Simulation summary

[PBE+D3(BJ)] ordered GaSe₀.₅S₀.₅ (P6̄m2, #187), neutral missing Ga atom (V_Ga) (next to 1 Ga and 3 S), 32-atom cell: average outward breathing displacement of the defect's nearest neighbours = 0.066 Å, maximum atomic displacement in the host lattice = 0.864 Å
[DFT-PBE] monoclinic YLiO₂, neutral missing O atom (V_O) (4-fold site), 32-atom cell: maximum atomic displacement in the host lattice = 0.098 Å
[DFT-PBE] ScSbTe3, Zn substituting for Sc in a sheet, 1 in 4 (remark: doubtful: it includes the strain energy of another functional's geometry): ΔE_sub = 2.83 eV
[DFT-r2SCAN] Ga₄In₂P₃Sb₃ (Pmm2, #25): a-axis lattice constant = 4.175 Å, b = 12.78 Å, cell parameter along the c axis = 5.868 Å